monoclinic HfO2 [P21/c], La on Hf's site next to Nb on Hf's site, charge +2, spin 1, about C1 symmetry, nucleus: O with 2 Hf at 2.04 to 2.09 Å, 1 O at 2.09 Å and 1 La at 2.35 Å, 6.05 Å from the atom with the most spin by PBEsol on HSE06 geometries -> isotropic part of the ¹⁷O hyperfine tensor -18.8 MHz, ¹⁷O dipolar hyperfine coupling T (A∥ = a_iso + 2T) -32.5 MHz, ¹⁷O quadrupolar coupling constant CQ -6.06 MHz, spin density integrated over the atom's Voronoi cell 0.404 electrons
monoclinic zirconium oxide, manganese-for-zirconium substitution, charge +1, spin 2, about C1 symmetry, nucleus: O with 1 Mn at 2.05 Å and 3 Zr at 2.16 to 2.48 Å, 2.05 Å from the atom with the most spin by PBEsol on HSE06 geometries -> isotropic part of the ¹⁷O hyperfine tensor 0.13 MHz, ¹⁷O dipolar hyperfine coupling T (A∥ = a_iso + 2T) 1.67 MHz, ¹⁷O quadrupolar coupling constant CQ -2.92 MHz, spin density integrated over the atom's Voronoi cell 0.025 electrons
tetragonal hafnium orthosilicate [I41/amd], aluminum–titanium defect pair (Al_{Si}–Ti_{Hf}), charge +1, spin 1, about C1 symmetry, nucleus: O with 1 Si at 1.65 Å, 1 Hf at 2.18 Å and 1 Ti at 2.29 Å, 4.03 Å from the atom with the most spin by DD-PBE0 on HSE06 geometries -> isotropic part of the ¹⁷O hyperfine tensor -33.7 MHz, ¹⁷O dipolar hyperfine coupling T (A∥ = a_iso + 2T) -26.5 MHz, spin density integrated over the atom's Voronoi cell 0.319 electrons
α-Al2O3 [R-3c], Ge on Al's site next to La on Al's site, charge 0, spin 1/2, about C1 symmetry, nucleus: O with 3 Al at 1.84 to 1.96 Å and 1 Ge at 1.94 Å, 1.94 Å from the atom with the most spin by DD-PBE0 on HSE06 geometries (remark: this charge is never the stable one) -> isotropic part of the ¹⁷O hyperfine tensor -146 MHz, ¹⁷O dipolar hyperfine coupling T (A∥ = a_iso + 2T) -23.7 MHz, ¹⁷O quadrupolar coupling constant CQ 2.48 MHz, spin density integrated over the atom's Voronoi cell 0.139 electrons
monoclinic gallia, vanadium-for-gallium substitution, charge 0, spin 1, on the Ga site with 6 O at a mean 2.00 Å, about Cs symmetry, nucleus: O with 2 Ga at 1.84 Å and 1 V at 1.95 Å, 1.95 Å from the atom with the most spin by HSE06 hybrid DFT -> isotropic part of the ¹⁷O hyperfine tensor 4.01 MHz, ¹⁷O dipolar hyperfine coupling T (A∥ = a_iso + 2T) 1.44 MHz, ¹⁷O quadrupolar coupling constant CQ 4.96 MHz, electric field gradient asymmetry parameter 0.28, spin density integrated over the atom's Voronoi cell 0.008 electrons, atomic s spin population ρs (PAW sphere) -0.001 electrons